monoclinic zirconium(IV) oxide (space group P2_1/c, monoclinic), Os on the Zr site, total spin moment of 1 μB in the -3 charge state and 0 μB in the -4 charge state, with a metastable structure in the -4 charge state by HISS (remark: one charge is never the lowest (negative U); it has rearranged away from the named sites; such values missed their lab check) → relaxation energy (charge -3, from the geometry of charge -4) 0.86 eV, Huang Rhys factor (charge -3, from the geometry of charge -4) 18, effective phonon energy (charge -3, along the -3/-4 configuration coordinate) 40 meV, relaxation energy (charge -4, from the geometry of charge -3) 0.79 eV, Huang Rhys factor (charge -4, from the geometry of charge -3) 16, effective phonon energy (charge -4, along the -3/-4 configuration coordinate) 40 meV
Ag_4 on Ru(0001)-(2×2)-O (0.25 ML, hcp sites), lowest in energy among the heaped or upright isomers by r²SCAN+rVV10 (remark: the slab's magnetism may be an artefact) → shortest Ag-Ag distance within the cluster 2.72 Å, shortest distance to a surface Ru atom 2.76 Å, net Bader charge on the cluster 0.38 e, net Hirshfeld spin moment on the cluster 0.0 μB, adhesion energy against the free cluster frozen in this shape (positive if bound) 6.57 eV
wurtzite AlN (space group P63mc), La on Al's site next to a vacancy of Al, in the lowest form on its migration path by r²SCAN (remark: not checked against measurements) → lowest principal value of the elastic dipole (positive if it expands the crystal) (charge -3, Fermi level at the valence band top) -0.5 eV, middle principal value of the elastic dipole (positive if it expands the crystal) (charge -3, Fermi level at the valence band top) 39.9 eV, highest principal value of the elastic dipole (positive if it expands the crystal) (charge -3, Fermi level at the valence band top) 43.6 eV
interstitial H near the interface of Si3N4 with Al0.25Ga0.75N of either polarity, Al0.25Ga0.75N side of interface 2, 5.8 Å in, N face (000-1) against Si3N4, bonds to 1 N when q = +1, to 3 Al when q = -1 by HSE (remark: one site in one model; one charge is only metastable; the H stays a proton, with its electrons on the stack's own atoms; this method missed its lab check) → transition level above valence band of Al0.25Ga0.75N (+1/0) 4.66 eV, transition level below conduction band of Al0.25Ga0.75N (+1/0) -0.94 eV, transition level above valence band of amorphous Si3N4 (+1/0) 4.26 eV, transition level below conduction band of amorphous Si3N4 (+1/0) 0.18 eV
aqueous cleavage of the Si-Si bond of SiF-Si under the dimer of a nine-atom cage cut from Si(100) and capped with H (a cluster model of silicon) by HF, 3 added explicit waters, c(etchant) = 1 mol/L, along the associative path by ωB97M-V/SMD//B3LYP-D4 (remark: this method missed its lab check; the change with temperature is unreliable) → Gibbs energy barrier at 80 °C (largest rise from the reactants or any minimum reached first) 91.2 kJ/mol, log10 of the Eyring rate per bond in s⁻¹ (80 °C, 1 mol/L of etchant) -0.6
reaction TaI5(g) + 2 SiCl4(g) + 13/2 H2(g) → TaSi2(s) + 8 HCl(g) + 5 HI(g) by RPBE//rev-vdW-DF2 (remark: this method missed its lab check, putting depositions too far uphill) → electronic reaction energy 7.30 eV, reaction free energy with each gas at 1 bar (200 °C) 4.47 eV, reaction free energy with each gas at 1 bar (300 °C) 3.90 eV, reaction free energy with each gas at 1 bar (400 °C) 3.35 eV
a free-standing (100) film of 6 cation layers cut from polar orthorhombic (Pca21) Hf0.5Zr0.5O2, polar axis c, Hf and Zr in alternate planes, with 2 HF taken up on each face per 26 Å² cell by r²SCAN+rVV10 (remark: not checked against measurements) → change from the bulk in the spacing between cation layers 1 and 2 (counted from the polarization's positive face) 0.3 %, change from the bulk in the spacing between cation layers 2 and 3 (counted from the polarization's positive face) 0.0 %, change from the bulk in the spacing between cation layers 3 and 4 (counted from the polarization's positive face) 0.0 %, change from the bulk in the spacing between cation layers 4 and 5 (counted from the polarization's positive face) 0.0 %, change from the bulk in the spacing between cation layers 5 and 6 (counted from the polarization's positive face) 0.5 %
aqueous-phase reaction of H2O with Ge(GeH3)F2-GeH3 (Ge cluster model) that breaks the Ge-Ge bond, pure water, 3 explicit water molecules added, direct reaction, no adduct formed by ωB97M-V/C-PCM//B3LYP-D4 (remark: this method missed its lab check; the change with temperature is unreliable; ωB97M-V's barriers for Ge and SiGe are far above those from measured etch rates) → log10 of the Eyring rate per bond in s⁻¹ (80 °C, in pure water) -11.0, log10 of the Eyring rate per bond in s⁻¹ (160 °C, in pure water) -8.2
wurtzite Al0.75Sc0.25N with 8.33% La on the cation sublattice, +1% biaxially strained (0001) film, disorder represented by a single Al32Sc12La4N48 SQS, concerted polarization flip through the flat-layered hexagonal structure by HSE06 on r²SCAN+rVV10 geometries → calculated band gap (at the transition state) 2.51 eV
Si–Si bond-breaking reaction of F⁻ with Si(GeH3)(SiH3)(OH)-SiH3, a cluster model for SiGe, in water, 3 added explicit waters, c(etchant) = 1 mol/L, along the associative path by PBE0-D3(BJ)/SMD//B3LYP-D4 (remark: this method missed its lab check; the change with temperature is unreliable) → log10 of the Eyring rate per bond in s⁻¹ (80 °C, 1 mol/L of etchant) 0.3
cubic SrTiO3 (space group Pm-3m), Zr on Ti's site, with the pure elements as reservoirs by r²SCAN with HSE06 band edges (remark: not checked against measurements) → formation energy with Fermi level in mid gap -0.28 eV, most stable charge with Fermi level in mid gap 0.00 e
aqueous cleavage of the Si-Si bond of Si(OSiH3)(SiH3)2-SiH3 (a cluster model of silicon under its native oxide) by F⁻, 3 added explicit waters, c(etchant) = 1 mol/L, along the associative path by PBE0-D3(BJ)/SMD//B3LYP-D4 (remark: this method missed its lab check; no saddle was found, so a constrained structure stands in for it) → Gibbs energy of the second transition state relative to the separated reactants (Si-Si breaks, 25 °C) 81.5 kJ/mol
a-InGaZnO (In:Ga:Zn = 1:3:6), In atom (neighbours O at 2.04, 2.09, 2.11, 2.28 and 2.45 Å; nearest metal Ga at 2.90 Å; 3.59 Å from the defect) at an O vacancy (charge +1; the missing O was bonded to 1 In, 1 Ga and 1 Zn; nearest metals Ga at 2.1 Å, In at 2.1 Å, Zn at 2.5 Å, Zn at 3.2 Å and Ga at 3.4 Å) by HSE06 on r²SCAN geometries (remark: not checked against measurements; a learned potential made the glass; this method's Ga and In couplings were 30 to 70% too small in two measured radicals; the isotropic part lacks core polarization; this form is never the stable one in HSE06) → isotropic ¹¹⁵In hyperfine coupling 64.9 MHz, principal ¹¹⁵In hyperfine value (smallest in size) 63.8 MHz, principal ¹¹⁵In hyperfine value (middle in size) 63.9 MHz, principal ¹¹⁵In hyperfine value (largest in size) 67.0 MHz
O-site N dopant in amorphous InGaZnO (In/Ga/Zn = 2/1/1), O site, d(O–In) = 2.10, 2.17, 2.19, 2.38 Å in the pristine structure by HSE (remark: a learned potential made the glass; not checked against measurements, and a related check on crystals missed; one site in one model; includes a lasting rearrangement of the glass) → transition level above valence band (+1/-1) 1.42 eV
Mo adatom on Si-terminated A15 Mo3Si(110), bulk-truncated surface, most stable termination by RPBE (remark: not checked against measurements; uses lower magnetic states in which it wasn't relaxed) → effective formation energy (against the bulk, stoichiometric crystal at 300 °C) 1.17 eV
OH-terminated amorphous Al2O3 (7.2 OH nm⁻²), tricarbonyl(cycloheptatriene)molybdenum adsorbed on a full inhibitor layer of acetylacetone (enol) (bound by Hacac + OH* → C5H7O2* + H2O; 3.6 per nm²), cell footprint 1.11 nm² by ωB97M-V//r²SCAN+rVV10 (remark: not checked against measurements; one patch of a glass that a learned potential made; the slab has a lower form) → molecular adsorption energy (negative if bound) -0.78 eV
single Ru atom on free-standing monolayer 1H-MoS2 with a single Mo vacancy by RPBE on r²SCAN+rVV10 geometries (remark: the same calculation in r2SCAN+rVV10 missed its lab check) → binding energy (at its deepest site, against the free atom, positive if bound) 10.04 eV, energy relative to the free atom (at the transition state for passing through) -5.07 eV, energy relative to an adatom on the pristine sheet (at its deepest site) -7.78 eV, energy relative to an adatom on the pristine sheet (at the transition state for passing through) -2.81 eV
gas-phase dissociative electron attachment e⁻ + Ir(EtCp)(cod) → Ir(EtCp)⁻ + cod, cod: 1,5-cyclooctadiene by ωB97M-V//ωB97X-D3(BJ) (remark: not checked against measurements) → thermochemical threshold energy at 0 K 4.13 eV
O interstitial at the coincidence-site-lattice interface between RuAl(110) and N-terminated TiN(111), one impurity atom per 1.64 nm², near-coincidence match of 13:21 surface cells, in-plane rotation 11.3°, misfit accommodated by straining TiN 1.7% and -1.2% by RPBE (remark: not checked against measurements; an idealized interface, with no sites tried inside the TiN) → segregation energy from an interstitial site in bulk RuAl (negative if bound) (most stable site) -0.64 eV
the gas-phase dissociative ionization e⁻ + CuCp(C2H4) → Cu(C2H4)⁺ + Cp + 2 e⁻ by ωB97M-V//ωB97X-D3(BJ) (remark: not checked against measurements) → thermochemical threshold energy at 0 K 9.59 eV
2H-moly disulfide (space group P6_3/mmc, hexagonal), complex formed by Nb on the Mo site and an interstitial H atom, 2H polytype, at the measured lattice, charge 0, Cs symmetry, atom: the defect's H, with 1 S as neighbours by r²SCAN (remark: the structure may be metastable in r2SCAN) → single-atom (Einstein) wavenumber (stiffest axis, with all other atoms held) 2454 cm-1, single-atom (Einstein) wavenumber (middle axis, with all other atoms held) 502 cm-1, single-atom (Einstein) wavenumber (softest axis, with all other atoms held) 436 cm-1
amorphous indium zinc oxide with an atomic In:Zn ratio of 1:1, In atom (bonded to 5 O at 2.09 to 2.28 Å), defect-free, melt-quenched sample 2 by r²SCAN with semicore states (remark: such values missed their lab check, which had only other elements; a learned potential made the glass) → quadrupole coupling C_Q of ¹¹⁵In 273 MHz
shorted FeCAP made of (001)-oriented Pca21 Hf0.5Zr0.5O2 and W(110) electrodes, 8 cation planes thick, ordered alloy, bcc W strained to fit the film, abrupt single-domain model, polarization counted from cubic fluorite, with 1/2 O removed and 1/2 N added for each outermost cation at its top interface, polarized toward the top interface by LDA on r²SCAN+rVV10 geometries (remark: not checked against measurements) → out-of-plane electric field in the film (negative if it opposes the polarization) -1.5 MV/cm
gas-phase reaction [Ag(OEt)]2 → 2 Ag(OEt) by a collision-limit estimate on ωB97M-V//PBE0-D3(BJ) (remark: not checked against measurements) → log10 of an upper bound on the high-pressure rate constant in s⁻¹ (200 °C) -0.8, log10 of an upper bound on the high-pressure rate constant in s⁻¹ (300 °C) 2.7, log10 of an upper bound on the high-pressure rate constant in s⁻¹ (400 °C) 5.2
C_Ti defect 1.8 Å beneath the Si-terminated (111) surface of C54-TiSi2, C relaxes to an off-site position, axes chosen so that a < b < c by r²SCAN+rVV10 on rescaled rev-vdW-DF2 geometries (remark: the same calculation in rev-vdW-DF2 missed its lab check on pure metals; the clean surface is partly reconstructed; reference state: metastable, as a structure with a displaced host atom lies lower) → segregation energy (from the like site 4.7 Å deep, negative if this site is favored) -1.18 eV
polar orthorhombic (Pca21) ZrO2 with Ca on 3.12% of the cation sites and compensating vacancies on 1.56% of the O sites, (111) film at +3% biaxial strain, one quasi-random Zr31CaO63 cell, uniform polarization reversal with the polar and spacer layers swapping roles by r²SCAN+rVV10 → volume per cation site (at the transition state) 34.95 Å³, calculated band gap (at the transition state) 4.16 eV
indium monoarsenide (InAs) (space group P6_3mc, hexagonal), γ-line for a rigid shift of 1/3[-12-10] on the (10-10) plane, slip between atomic layers separated by 2.49 Å by LDA on r²SCAN geometries (remark: not checked against measurements) → unstable stacking fault energy (relaxed only along the normal) 789 mJ/m²
NiCl2(10-14) surface, reaction Ni* + 2 Cl* + Hacac(g) → Ni vacancy + NiCl(acac)(g) + HCl(g) at a top Ni atom (originally bonded to 5 Cl), simulation cell with a 1.44 nm² cross-section parallel to the surface by RPBE//r²SCAN+rVV10 (remark: r2SCAN+rVV10 missed its lab check on which materials etch) → overall reaction energy per atom removed 1.38 eV
amorphous InGaZnO4 capped with amorphous Al2O3, O atom (bonded to 3 Al at 1.79 to 1.82 Å; 4.4 Å from the defect's centre; 0.8 Å into the amorphous Al2O3 from the interface) at an O vacancy (charge 0; 5.1 Å into the amorphous Al2O3 from the interface) in a stack by HSE06 ΔSCF (remark: atoms' shifts narrowly missed their lab check; one small model of the interface) → core-level O 1s binding-energy shift (relative to the same atom without the defect) -0.15 eV
monoclinic gallium sesquioxide, complex formed by Sn on the Ga site and a Ga vacancy, lowest-energy configuration for each charge state by DD-r²SCAN (remark: the supercell may bias an open shell's anisotropy; not checked against measurements) → slope of the formation energy with tensile biaxial strain in the (001) plane (charge 0) 27 meV/%, slope of the formation energy with tensile strain under uniaxial stress along [100] (charge 0) -40 meV/%
β-Mo2N(001) surface reaction Mo(NH2)F6(ad) + H(ad) → Mo(NH2)F5(ad) + HF(ad) (Mo/N termination) by rev-vdW-DF2 (remark: this method missed its lab check; only an estimate, as no saddle converged) → activation barrier from the separately adsorbed reactants 1.74 eV
CO2* → CO* + O* on Ni/Si-terminated NiSi(111) by r²SCAN+rVV10//rev-vdW-DF2 (remark: the same calculation in rev-vdW-DF2 missed its lab check) → activation barrier from the adsorbed reactant 0.59 eV, energy of the transition state relative to the gas-phase reactant -0.48 eV